zb-Al0.75Sc0.25N with 4.17% P on the anion sublattice, stress-free, Al36Sc12P2N46 SQS supercell, one configuration / HSE06 on r²SCAN+rVV10 geometries (remark: not checked against measurements) / total energy difference with respect to the wurtzite phase: 104.9 meV per formula unit
zb-ZnO with 8.33% S on the anion sublattice, Zn48O44S4 cell at its equilibrium lattice parameters / DFT (LDA) (remark: not checked against measurements) / total energy difference with respect to the wurtzite phase: 14.7 meV per formula unit
zinc-blende-type ZnO alloyed with Li and In at cation fractions of 16.7% and 16.7%, respectively, stress-free, Zn32Li8In8O48 SQS supercell, one configuration / DFT-PBEsol (remark: not checked against measurements) / total energy difference with respect to the wurtzite phase: 4.4 meV per formula unit
zb-AlN with 8.33% P on the anion sublattice, Al48P4N44 cell at its equilibrium lattice parameters / r²SCAN+rVV10 (remark: not checked against measurements) / total energy difference with respect to the wurtzite phase: 44.8 meV per formula unit
zinc-blende-type AlN alloyed with Ga and Y at cation fractions of 12.5% and 12.5%, respectively, stress-free, Al36Ga6Y6N48 SQS supercell, one configuration / DFT-r2SCAN (remark: not checked against measurements) / total energy difference with respect to the wurtzite phase: 46.8 meV per formula unit
planar-constrained hexagonal h-AlN with 8.33% of the cations replaced by Li and 8.33% by V, stress-free, Al40Li4V4N48 SQS supercell, one configuration / DFT (LDA) (remark: not checked against measurements; a structure has almost no gap, so the k-mesh may be too coarse) / total energy difference with respect to the wurtzite phase: 33.3 meV per formula unit
B1-phase GaN with Zn occupying 16.7% and Ge occupying 16.7% of cation sites, stress-free, Ga32Zn8Ge8N48 SQS supercell, one configuration / DFT-r2SCAN (remark: the same calculation in r2SCAN+rVV10 missed its lab check) / total energy difference with respect to the wurtzite phase: 857.7 meV per formula unit
zinc blende ZnO doped with Ge on 4.17% of cation sites, charge-compensated by cation vacancies on 4.17% of cation sites, stress-free, Zn44Ge2O48 SQS supercell, one configuration / DFT (LDA) (remark: not checked against measurements) / total energy difference with respect to the wurtzite phase: 16.3 meV per formula unit
ZnO:Co (16.7 cat%), layered hexagonal structure with the layers fixed flat, stress-free, Zn40Co8O48 SQS supercell, one configuration / DFT-r2SCAN (remark: not checked against measurements; a structure has almost no gap, so the k-mesh may be too coarse) / total energy difference with respect to the wurtzite phase: 122.6 meV per formula unit
layered hexagonal (held flat) Al0.75Sc0.25N with Mg on 8.33% of the cation sites and Zr on 8.33% of the cation sites, stress-free, one quasi-random Al28Sc12Zr4Mg4N48 cell / r²SCAN+rVV10 (remark: not checked against measurements) / total energy difference with respect to the wurtzite phase: 51.2 meV per formula unit
B1-phase GaN with Zn occupying 12.5% and W occupying 4.17% of cation sites, stress-free, Ga40Zn6W2N48 SQS supercell, one configuration / r²SCAN+rVV10 (remark: this method missed its lab check) / total energy difference with respect to the wurtzite phase: 733.6 meV per formula unit
planar-constrained hexagonal h-GaN with 4.17% of the cations replaced by Li and 4.17% by Ta, stress-free, Ga44Li2Ta2N48 SQS supercell, one configuration / DFT (LDA) (remark: not checked against measurements) / total energy difference with respect to the wurtzite phase: 377.6 meV per formula unit
zinc-blende-type AlN alloyed with Li and Hf at cation fractions of 4.17% and 8.33%, respectively, stress-free, Al42Hf4Li2N48 SQS supercell, one configuration / DFT (LDA) (remark: not checked against measurements) / total energy difference with respect to the wurtzite phase: 85.0 meV per formula unit
B1-phase GaN with Li occupying 12.5% and Ti occupying 25% of cation sites, stress-free, Ga30Ti12Li6N48 SQS supercell, one configuration / DFT-r2SCAN (remark: the same calculation in r2SCAN+rVV10 missed its lab check) / total energy difference with respect to the wurtzite phase: 407.3 meV per formula unit
zinc-blende-type AlN alloyed with Sr and Si at cation fractions of 4.17% and 4.17%, respectively, stress-free, Al44Sr2Si2N48 SQS supercell, one configuration / DFT (LDA) (remark: not checked against measurements) / total energy difference with respect to the wurtzite phase: 62.5 meV per formula unit
planar-constrained hexagonal h-GaN with 8.33% of the cations replaced by Mg and 4.17% by Ta, stress-free, Ga42Mg4Ta2N48 SQS supercell, one configuration / DFT-PBEsol (remark: not checked against measurements) / total energy difference with respect to the wurtzite phase: 371.0 meV per formula unit
B1-phase AlN with Zn occupying 8.33% and Ge occupying 8.33% of cation sites, stress-free, Al40Zn4Ge4N48 SQS supercell, one configuration / HSE06 on r²SCAN+rVV10 geometries (remark: the same calculation in r2SCAN+rVV10 missed its lab check) / total energy difference with respect to the wurtzite phase: 394.6 meV per formula unit
halite-structured Al0.67Sc0.33N with a cation-site Ti occupancy of 8.33% and an anion-site C occupancy of 8.33%, stress-free, Al28Sc16Ti4C4N44 SQS supercell, one configuration / DFT-PBEsol (remark: the same calculation in r2SCAN+rVV10 missed its lab check; sensitive to the k-mesh or electronic state) / total energy difference with respect to the wurtzite phase: -10.1 meV per formula unit
B1-phase AlN with Be occupying 4.17% and Sn occupying 4.17% of cation sites, stress-free, Al44Be2Sn2N48 SQS supercell, one configuration / r²SCAN+rVV10 (remark: this method missed its lab check) / total energy difference with respect to the wurtzite phase: 353.3 meV per formula unit
planar-constrained hexagonal h-ZnO with 4.17% of the cations replaced by Li and 4.17% by Y, stress-free, Zn44Li2Y2O48 SQS supercell, one configuration / DFT-PBEsol (remark: not checked against measurements) / total energy difference with respect to the wurtzite phase: 98.2 meV per formula unit
zinc-blende-type AlN alloyed with Ca and Sn at cation fractions of 8.33% and 8.33%, respectively, stress-free, Al40Ca4Sn4N48 SQS supercell, one configuration / DFT-r2SCAN (remark: not checked against measurements) / total energy difference with respect to the wurtzite phase: 37.0 meV per formula unit
zinc-blende-type GaN alloyed with Sr and Sn at cation fractions of 4.17% and 4.17%, respectively, stress-free, Ga44Sr2Sn2N48 SQS supercell, one configuration / DFT-PBEsol (remark: not checked against measurements) / total energy difference with respect to the wurtzite phase: 28.2 meV per formula unit
planar-constrained hexagonal h-AlN with 25% of the cations replaced by Be and 25% by Ti, stress-free, Al24Be12Ti12N48 SQS supercell, one configuration / HSE06 on r²SCAN+rVV10 geometries (remark: not checked against measurements) / total energy difference with respect to the wurtzite phase: 106.1 meV per formula unit
zinc blende ZnO doped with Si on 4.17% of cation sites, charge-compensated by cation vacancies on 4.17% of cation sites, stress-free, Zn44Si2O48 SQS supercell, one configuration / HSE06 on r²SCAN+rVV10 geometries (remark: not checked against measurements) / total energy difference with respect to the wurtzite phase: 24.5 meV per formula unit
zinc-blende-type GaN alloyed with Sr and Si at cation fractions of 4.17% and 4.17%, respectively, stress-free, Ga44Sr2Si2N48 SQS supercell, one configuration / DFT-PBEsol (remark: not checked against measurements) / total energy difference with respect to the wurtzite phase: 29.4 meV per formula unit
zinc-blende-type AlN alloyed with Be and Si at cation fractions of 16.7% and 16.7%, respectively, stress-free, Al32Be8Si8N48 SQS supercell, one configuration / r²SCAN+rVV10 (remark: not checked against measurements) / total energy difference with respect to the wurtzite phase: 10.0 meV per formula unit
rock salt Zn0.67Mg0.33O with Si on 4.17% of the cation sites and compensating vacancies on 4.17% of the cation sites, stress-free, one quasi-random Zn28Mg16Si2O48 cell / DFT-r2SCAN (remark: the same calculation in r2SCAN+rVV10 missed its lab check) / total energy difference with respect to the wurtzite phase: 29.7 meV per formula unit
BeO:Zn (4.17 cat%), layered hexagonal structure with the layers fixed flat, stress-free, Be46Zn2O48 SQS supercell, one configuration / HSE06 on r²SCAN+rVV10 geometries (remark: not checked against measurements) / total energy difference with respect to the wurtzite phase: 255.2 meV per formula unit
zinc-blende-type AlN alloyed with Be and Hf at cation fractions of 12.5% and 12.5%, respectively, stress-free, Al36Be6Hf6N48 SQS supercell, one configuration / HSE06 on r²SCAN+rVV10 geometries (remark: not checked against measurements) / total energy difference with respect to the wurtzite phase: 49.6 meV per formula unit
zinc-blende-type AlN alloyed with Mg and Mo at cation fractions of 6.25% and 2.08%, respectively, stress-free, Al44Mg3MoN48 SQS supercell, one configuration / DFT-PBEsol (remark: not checked against measurements) / total energy difference with respect to the wurtzite phase: 36.8 meV per formula unit
zinc blende GaN with Ca on 8.33% of the cation sites and Sn on 8.33% of the cation sites, stress-free, one quasi-random Ga40Ca4Sn4N48 cell / DFT (LDA) (remark: not checked against measurements) / total energy difference with respect to the wurtzite phase: 12.5 meV per formula unit
B1-phase AlN with In occupying 12.5% and Gd occupying 12.5% of cation sites, stress-free, Al36In6Gd6N48 SQS supercell, one configuration / DFT-r2SCAN (remark: the same calculation in r2SCAN+rVV10 missed its lab check) / total energy difference with respect to the wurtzite phase: 486.1 meV per formula unit